Simulation summary

Calculations on gaseous MoOClBr (name: bromochlorooxomolybdenum) with ωB97M-V without VV10//ωB97X-D3(BJ) (remark: not checked against measurements) yield a static electronic polarizability (α_xx + α_yy + α_zz)/3 of 11.5 Å^3.
With PBEsol + Boltzmann transport, we obtain for D022 Al3Hf(112) with 16.4 O atoms per nm², deposited at random and annealed (2 structures sampled and averaged, surface repeat unit of 116 Å²) (remark: the same calculation in r2SCAN missed its lab check on pure metals) a diffuse scattering fraction 1 - p (0 for specular scattering) of 0.870, a direction-averaged (ρ − ρ_bulk)·d per surface of a thick film of 22.99 μΩ cm nm, an excess resistivity × film thickness per surface, thick-film limit, for current flow along [11-1] of 26.82 μΩ cm nm and an excess resistivity × film thickness per surface, thick-film limit, for current flow along [1-10] of 19.12 μΩ cm nm.
Calculations on the gas-phase reaction SiMe3(iBu) → SiMe3 + iBu with CCSD(T)//PBE0-D3(BJ) yield a bond dissociation enthalpy, ΔH_298 of 369.7 kJ mol⁻¹.
With HSE06 on r²SCAN geometries, we obtain for a Zn atom (bonded to 4 O; 3.49 Å from the defect) at interstitial H (charge +1; as a hydroxyl; nearest metals Ga at 2.5 Å, In at 2.8 Å, In at 2.9 Å, In at 3.0 Å and In at 3.0 Å) in amorphous InGaZnO4 of low density (4.75 g/cm³) (remark: such values missed their lab check; a learned potential made the glass; includes a lasting rearrangement of the glass) a ⁶⁷Zn quadrupolar coupling constant C_Q of 17.0 MHz.
With rev-vdW-DF2 on r²SCAN+rVV10 geometries, we obtain for one Hf atom on free-standing monolayer h-BN with a single N vacancy (remark: the same calculation in r2SCAN+rVV10 missed its lab check; a lower state that displaces an atom of the sheet isn't counted) a binding energy at the global-minimum site with respect to the free atom, positive if bound of 3.81 eV and an energy of the lowest-energy site referenced to the adatom on the pristine sheet of -3.03 eV.
Calculations on Ta(OMe)5 adsorbed on hydroxylated α-Al2O3(0001), with 15.3 bridging OH per nm² (molecularly adsorbed at 0.73 per nm²) with HSE06-D3//r²SCAN+rVV10 (remark: not checked against measurements; counts from the monomer, though the vapour can be largely dimers) yield a ΔE_ads (negative means binding) of -1.90 eV.
Calculations on the reaction Ru(acac)2(CO)2* → Ru(CH3C(O)CHC(CH2)O)(acac)(CO)2* + H* on Ru(0001) precovered with 1.9 acac per nm² (1.59 nm² cell, acac: acetylacetonate) with r²SCAN+rVV10//rev-vdW-DF2 (remark: the same calculation in rev-vdW-DF2 missed its lab check on clean surfaces' barriers) yield an E_TS − E_IS, with the adsorbed reactant as initial state of 0.15 eV and a transition-state energy relative to that on the clean surface, both referenced to the gas phase of 0.62 eV.
With LAK on r²SCAN geometries, we obtain for an O atom (bonded to 3 In; 3.28 Å from the defect) at an O vacancy (charge 0; the missing O was bonded to 2 In and 1 Zn; nearest metals In at 1.7 Å, In at 1.9 Å, Zn at 2.1 Å, In at 3.4 Å and In at 3.5 Å) in amorphous indium gallium zinc oxide with an atomic ratio of In:Ga:Zn = 10:1:1 (remark: such values missed their lab check; a learned potential made the glass; it may ionize in a larger cell) a C_Q(¹⁷O) of 3.60 MHz.
Calculations on a Zn atom (bonded to 4 O at 1.86 to 2.11 Å) in amorphous indium gallium zinc oxide with an atomic ratio of In:Ga:Zn = 2:1:1 (defect-free quenched configuration #3) with r2SCAN (remark: such values missed their lab check; a learned potential made the glass; the sign means little, as η is near 1) yield a ⁶⁷Zn quadrupolar coupling constant C_Q of -26.0 MHz and a η (EFG) of 0.90.
With r²SCAN+rVV10, we obtain for W(NtBu)2(NMe2)2 adsorbed on dried amorphous SiO2, with strained, exposed Si and 1.4 free OH per nm² (molecularly adsorbed at 0.34 per nm²) (remark: one small patch, and a learned potential made the glass; the surface is metastable, as it has a lower form) a deformation energy of the surface of 2.85 eV, a distortion energy of the adsorbate, E_dist,ads of 1.79 eV, an interaction energy between the distorted adsorbate and distorted surface of -7.86 eV and a nonlocal dispersion contribution to the adsorption energy of -0.80 eV.
Calculations on an extra K atom in amorphous hydrogenated SiC (SiC:H) containing 42% H (midgap Fermi level) with DD-PBE0 on r²SCAN geometries (remark: not checked against measurements; the glass is a bond-switching model) yield a q of the most stable charge state of 1 e.
With r²SCAN+rVV10//rev-vdW-DF2, we obtain for NHNH/TiN(100) with mixed N/Ti termination (remark: the same calculation in rev-vdW-DF2 missed its lab check) a binding energy to the surface (negative if bound) of -2.30 eV and a formation energy referenced to gas-phase NH3 and H2 of 1.28 eV.